compound, system, functional, remark, result
S on Si's site near the interface of SiO2 on Si(001) (model 3), 3.7 Å from interface 1 on the Si side, r²SCAN, one site in one model; the same calculation in HSE06 missed its lab check, (+1/0) charge transition level above the Si VBM 0.48 eV
interstitial H near the interfaces of HfO2 over SiO2 on Si(001), "0.5 Å inside a-SiO2, from interface 4, the lower Si(001)/a-SiO2 interface, bonded to 1 O in the +1 charge state and to 1 Si in the -1 state", TASK, one site in one model; one charge is only metastable; its rebonding leaves an atom further out short of a bond; its depth differs with its charge; the same calculation in HSE06 missed its lab check, (0/-1) charge transition level above the Si VBM -0.49 eV
V_O defect in the interface region of Si2N2O on Si(001), "d = 0.3 Å from interface 1 into a-Si2N2O, local coordination 2 × Si", TASK, one site in one model; one charge is only metastable; includes a wider rearrangement of the stack; not converged with the cell's size; the same calculation in HSE06 missed its lab check, (+2/0) charge transition level above the Si VBM -0.11 eV
interstitial F near the interface of Si4O5N2 on Si(001), "0.6 Å into the amorphous Si4O5N2 from interface 2, bonded to 1 Si at charge +1, bonded to 1 Si at charge -1", TASK, one site in one model; includes a wider rearrangement of the stack; its rebonding leaves an atom further out short of a bond; the same calculation in HSE06 missed its lab check, (+1/0) charge transition level above the Si VBM 0.30 eV